Compound & Symmetry & System & Method & Remark & Result \\
\hline
PbCd3S4 & Cm & lattice fixed to that of PbCd3Se4 & r2SCANh & - & theoretical smallest direct gap 2.393 eV \\
Be2Cd3SeS4 & Cm & - & HSE06 hybrid DFT & - & theoretical band gap 2.75 eV \\
CsK2I3 & P-3m1 & - & DFT-LDA & - & hole mass (harmonic mean over directions) 1.071 m_e; shear modulus (Hill average) 6.88 GPa; Young's modulus (Hill average) 17.91 GPa; elastic constant C11 23.56 GPa; elastic constant C12 8.13 GPa \\
BaCd2F6 & Immm & - & OFR2 & doubtful: it includes the strain energy of another functional's geometry & formation energy -2.73 eV/atom \\